Task: estimate the DFT-HSE06 result for a neutral Ge interstitial in SnGe8C [Cm] (30-atom cell, from the pure elements) (remark: doubtful: it includes the strain energy of another functional's geometry).
Answer: defect formation energy -0.54 eV

Q: What does DFT-r2SCAN give for Ni_{Pd} in L12 VPd3 (1 of 24 replaced) (remark: doubtful)?
A: The net spin moment of the cell is 10.57 μB.